Calculated properties

Calculations on an O atom (in C8H18HfO2; bonded to C and Hf, and to Hf of the surface) of the adsorbed product of the step O-H* + O-Hf(OtBu)3* → (O)2Hf(OtBu)2* + tBuOH (earlier: Hf(OtBu)4 binds at O-H and loses OtBu as tBuOH) on HfO2(-111) (monoclinic, hydroxylated, 2.3 terminal OH nm⁻² + 2.3 bridging OH nm⁻²) (adsorption density 0.76 nm⁻²) with r2SCAN+rVV10 (remark: the product may have lower forms) yield an internuclear distance of the oxygen-carbon bond of 1.46 Å, an internuclear distance of the oxygen-hafnium bond of 2.12 Å, an adsorbate–surface O–Hf bond length of 2.26 Å and a height above the topmost non-hydrogen atom of the adsorbate-free surface of 0.5 Å.
Calculations on Cl bound to the Ta vacancy in Ta2C (#164) with PBEsol on rescaled r2SCAN geometries (remark: not checked against measurements; the lowest interstitial has a host atom off its site, which may take a high barrier to reach; in the undisturbed crystal it would dissolve less, bind to vacancies more strongly and perhaps move faster) yield a log₁₀ cv for 50% Cl trapping at 100 °C (cv in vacancies per host atom) of -74.8, a log₁₀ cv for 50% Cl trapping at 400 °C (cv in vacancies per host atom) of -41.4 and a log₁₀ cv for 50% Cl trapping at 800 °C (cv in vacancies per host atom) of -25.8.
With HISS, we obtain for an N dangling bond (backed by two Si) with added CH3 near the interface of nitrided SiO2 on Si(001) (in the amorphous SiO2, 2.0 Å away from interface 2) (remark: one site in one model; shallow levels aren't counted; a lower structure may be missing) a stable defect charge state q from VBM to CBM of Si of 0.00 e.
Calculations on Al(CH3)2Cl* dissociation into Al(CH3)2* and Cl* on Al-terminated Al3Ta(110) with 5.7 preadsorbed I atoms per nm² (in-plane cell area 1.4 nm²) with optB88-vdW//rev-vdW-DF2 (remark: the same calculation in rev-vdW-DF2 missed its lab check on clean surfaces' barriers; the layer rearranges into a higher form than its reference, and a lower one may exist) yield an intrinsic activation energy of the surface step, from the adsorbed reactant of 0.64 eV.
With PBEsol, we obtain for Co segregated to a substitutional site at the Σ5 (310)[001] STGB in fcc Cu (1 Co atom per 0.20 nm² of GB, loaded normal to the GB at 0 K, lateral dimensions fixed, 40-site bicrystal, minimum width 3.6 Å, GB spacing 12 Å, strain relative to the clean bicrystal length, tension positive) (remark: not fully relaxed) a normal stress σ at a strain of 20.25% of 14.4 GPa and a normal stress σ at a strain of 21% of 13.9 GPa.
With r2SCAN molecular dynamics, we obtain for the recoil ejection of SiH2 from the surface of dimerized Si0.5Ge0.5(100) (2×1) precovered with one H per dimer atom and loaded with an additional 2.4 HF per nm² (center-of-mass impulse on SiH2 along the outward normal, with its Si atom 2.95 Å below the highest atom and 2 Si-Ge bonds to the substrate, cell area 1.22 nm², T = 0 K) (remark: not checked against measurements; the threshold for a recoil of one of its atoms alone could be quite different) a threshold energy for recoil ejection of 5.08 eV and a threshold recoil energy as a multiple of the removal energy without relaxation of 1.07.
With RPBE//rev-vdW-DF2, we obtain for the reaction Rh(cod)(Cp)* + O* → Rh(cyclo[CCH2CH2CHCHCH2CH2CH])(Cp)* + OH* on Rh(211) precovered with 7.9 O per nm² (1.78 nm² cell, cod: 1,5-cyclooctadiene) (remark: the barrier may be too high, as the path starts above the reactants' lowest state; the surface itself rearranges; the layer rearranges into a higher form than its reference, and a lower one may exist; the clean surface's cell may differ in width) a transition-state energy relative to that on the clean surface, both referenced to the gas phase of 3.52 eV.
With HISS, we obtain for Si on the N site adjacent to interstitial H (Si_N–H_i) in beta-Si3N4 (#176) (at the N site with 3 Si neighbors (average distance 1.74 Å), spin moment 1 μB in the -1 charge state and 0 μB in the -2 charge state, with the -1 charge state in a metastable structure) (remark: one charge is never the lowest (negative U); the pair isn't bound at some charges; such values missed their lab check) a photoluminescence linewidth at 0 K for recombination of a conduction-band electron with the defect in charge state -1 of 0.63 eV and a photoluminescence linewidth at 0 K for recombination of a valence-band hole with the defect in charge state -2 of 0.53 eV.